With HSE, we obtain for a neutral missing Pt atom (v(Pt)) (site 4 of 4) in Ca3LaPt8 in #1 (36-atom supercell, referenced to the pure elements) (remark: doubtful: it includes the strain energy of another functional's geometry) a defect formation energy of 2.5 eV.
With r²SCAN, we obtain for a (100)-oriented Li2HgSiSe4 surface in #121 (8.6 Å thin film) a surface energy σ of 0.5 J m⁻².
Calculations on a (001)-oriented GdRuO4 surface in #14 (3.6 Å thin film) with PBEsol+SOC (remark: not the ground state) yield a highest spin magnetic moment among all atomic sites of 6.730 μ_B and a max. abs. orbital moment on a single atom of 0.021 μ_B.
Calculations on a neutral missing Te atom (v(Te)) (site 1 of 3) in a sheet of ordered Sb2Se1.5Te1.5 (20-atom supercell) with LDA (remark: doubtful) yield a valence band maximum below the vacuum level of 5.2 eV.
Calculations on a Hg-for-Ag substitution (Hg(Ag)) in Mg3La4Ag in #123 (site fraction 1/4) with OFR2 (remark: doubtful: it includes the strain energy of another functional's geometry) yield a substitutional energy of -0.6 eV.
Calculations on a neutral Al-on-Sb antisite (6-fold site) in In5AlAs3Sb3 in Amm2 (24-atom cell, from the pure elements) with r²SCAN (remark: doubtful) yield a defect formation energy of 0.8 eV.
With GGA-PBEsol, we obtain for Ir4P3N5 in #1 an atomic volume of 11 Å3/atom.
Calculations on neutral La on the Li site (La(Li)) (site 2 of 3) in Li3LaAt6 in #5 (30-atom supercell, referenced to the pure elements) with HSE (remark: doubtful: it includes the strain energy of another functional's geometry) yield a defect formation energy of 0.6 eV.
With HSE, we obtain for a neutral Ga-on-In antisite (site 1 of 3) in In3Ga4PAs6 in R3m (42-atom cell, from the pure elements) (remark: doubtful: it includes the strain energy of another functional's geometry) a defect formation energy of -0.4 eV.
Calculations on a (101)-oriented PtTe surface in #131 (6.8 Å thin film) with optB88-vdW yield a work function of 5.1 eV.
With GGA-PBEsol, we obtain for a (110)-oriented CsAuC2 surface in #123 (13.4 Å thin film) a valence band maximum below the vacuum level of 4.5 eV.
Calculations on a (110)-oriented MgPdAuZn surface in #216 (8.8 Å thin film) with HSE (remark: doubtful: it includes the strain energy of another functional's geometry) yield a surface energy σ of 1.0 J m⁻².
Calculations on a (010)-oriented CaNi2In2 surface in #12 (6.0 Å thin film) with r²SCAN yield a surface energy σ of 1.1 J m⁻².
Calculations on a (110)-oriented VNi2Zn surface in #123 (7.2 Å thin film) with HSE yield an electronic density of states near the Fermi level (within about 0.2 eV) of 0.504 states/eV per atom.
With HSE, we obtain for a Ni-for-Zn substitution (Ni(Zn)) (site 2 of 2) in 4H-ZnS (site fraction 1/16) (remark: doubtful: the run may have ended in a false, metastable or unconverged electronic or spin state) a calculated largest energy gap near the Fermi level of 1.602 eV and a calculated gap between the highest occupied and lowest unoccupied levels of 0.000 eV. Experiment gives undoped ZnS (4H, P63mc) a band gap of 3.85 eV.
With GGA-PBEsol, we obtain for a (010)-oriented Sc3GeTe2 surface in #70 (8.5 Å thin film) an electronic density of states near the Fermi level (within about 0.2 eV) of 0.390 states/eV per atom.